First-principles data

| compound | space group | system | method | work function [eV] |
|---|---|---|---|---|
| RuCuAl2 | P4/mmm | (110) surface, 4.3 Å film | BLYP | 4.13 |